Computed values

TiNBr (space group R-3m), on the lattice of ZrNBr by r2SCAN+D3(BJ) -> frequency of the lowest Γ-point optical mode (negative values denote imaginary frequencies) 81.28 1/cm